Calculated properties

the reaction Rh(acac)(cod)* → Rh(cyclo[CH2CH2CHCHCH2CHCHCH])(acac)* + H* on Rh(211) precovered with 5.6 Al per nm², 1.78 nm² cell, acac: acetylacetonate, cod: 1,5-cyclooctadiene
functional: rev-vdW-DF2
remark: this method missed its lab check on clean surfaces' barriers; it may split as it lands
activation barrier from the adsorbed reactant: 1.24 eV

CH3OH(ads) → CH2OH(ads) + H(ads) on Ru(0001) at a CH2CHCHCH2 precoverage of 2.0 nm⁻², simulation cell of 1.02 nm² in the surface plane
functional: r2SCAN+rVV10//rev-vdW-DF2
remark: the same calculation in rev-vdW-DF2 missed its lab check on clean surfaces' barriers
activation barrier from the adsorbed reactant: 0.73 eV
reverse activation barrier from the separately adsorbed products: 1.00 eV